| formula | space group | case | theory | remark | result |
|---|---|---|---|---|---|
| Mg2Zn2SeTe3 | R3m, No. 160 | -2% uniaxial strain along [11-20] | r2SCAN meta-GGA | - | calculated direct band gap 2.014 eV |
| RbO3Br | R3m | - | r2SCAN meta-GGA | - | calculated energy band gap 4.3 eV |
| LiNbIrGa | F-43m | - | HSEsol | - | calculated direct band gap 1.733 eV |
| HfZrO2 (hafnium zirconium oxide) | P321, No. 150 | - | r2SCAN meta-GGA | - | average DOS within approximately ±0.4 eV of the Fermi level 0.042 states/eV per atom; maximum zone-centre vibrational frequency of the computational cell 549.1 cm^-1; ZrO–HfO mixing energy (P-62m endmembers as reference) 1.873 meV per atom |
| InAl3N4 (indium aluminum nitride) | P3m1, No. 156 | +0.8% biaxial strain in the (0001) plane | r2SCAN meta-GGA | - | a-axis lattice constant 3.229 Å; unit-cell parameter c 10.42 Å; mass density 4.445 g cm⁻³; mean nearest-neighbour (NN) spacing 1.912 Å; shortest bond length from In to its first coordination sphere 2.072 Å; longest center-to-vertex distance in the In coordination polyhedron 2.199 Å |
| GeSi3C3Sn | Amm2, No. 38 | - | HISS | - | polycrystalline transverse sound velocity 5.057 km/s; elastic Debye temperature θD 694.1 K |
| Sr2Y2O5 (strontium yttrium oxide) | C2/m, No. 12 | - | MACE-MPA-0 (machine-learned potential) | without LO-TO splitting | highest Γ-point phonon frequency 501 cm^-1 |
| Zr2SSe2Te | Cm | -1.5% uniaxial strain along [010] | r2SCAN+D3(BJ)-ATM | - | average DOS within approximately ±0.2 eV of the Fermi level 0.079 states/eV per atom; strain energy Es 2.003 meV per atom; σ_uniaxial (tensile > 0) -1.475 GPa |